Computed values

- Pca2₁ ZrO₂ with 6.25% Al on cation sites and 3.12% H on anion sites, no applied stress, one SQS realization with cell contents Zr₃₀Al₂O₆₂H₂: DFT-HSE06 (remark: not checked against measurements) lattice constant a 5.267 angstrom, unit-cell dimension along the b axis 5.029 angstrom, lattice parameter c 5.045 angstrom
- Ruddlesden-Popper Sr5Ti4O13 with 1 K for Sr and 1 Ta for Ti in 2 formula units, lowest arrangement found, stress-free, space group C2, the ideal Ruddlesden-Popper cell's axes a ≤ b: DFT (LDA) (remark: not checked against measurements) a 3.848 angstrom, length of lattice vector b 3.849 angstrom, c 35.943 angstrom, volume per formula unit 266.19 Å3, average cation–anion–cation bond angle between linked octahedra 170.8 deg
- germanium-doped rocksalt ZnO, dopant site fraction 2.08%, compensating cation-vacancy site fraction 2.08%, no applied stress, one SQS realization with cell contents Zn₄₆GeO₄₈: DFT-PBEsol (remark: not checked against measurements) lattice constant a 4.262 angstrom
- rutile TiO2 with 1 C for Ti in 16 formula units, stress-free, space group Cm, the ideal rutile cell's axes a ≤ b: DFT-PBEsol (remark: not checked against measurements) a 4.595 angstrom, length of lattice vector b 4.618 angstrom, c 2.938 angstrom, volume per formula unit 31.17 Å3, largest departure of a unit-cell angle from 90° 0.4 deg
- layered hexagonal ZnO doped with 25 cat% Ca, held flat, +3% biaxial strain relative to the wurtzite phase's (0001) plane, one Zn₃₆Ca₁₂O₄₈ SQS cell: r²SCAN+rVV10 (remark: not checked against measurements) lattice constant a 3.472 angstrom, lattice parameter c 4.653 angstrom
- polar orthorhombic (Pca21) HfO2 with Ag on 6.25% of the cation sites and compensating vacancies on 4.69% of the O sites, stress-free, one quasi-random Hf30Ag2O61 cell: r²SCAN+rVV10 (remark: not checked against measurements) lattice constant a 5.221 angstrom, unit-cell dimension along the b axis 5.023 angstrom, lattice parameter c 5.081 angstrom
- rock salt Zn0.67Mg0.33O with S on 8.33% of the anion sites, no applied stress, one SQS realization with cell contents Zn₃₂Mg₁₆O₄₄S₄: DFT (LDA) (remark: not checked against measurements) lattice constant a 4.279 angstrom
- layered hexagonal phase of Al₀.₇₅Sc₀.₂₅N containing magnesium at 2.08% and silicon at 2.08% of the cation sites, constrained to stay flat, no applied stress, one SQS realization with cell contents Al₃₄Sc₁₂SiMgN₄₈: DFT-r2SCAN (remark: not checked against measurements) lattice constant a 3.401 angstrom, lattice parameter c 4.249 angstrom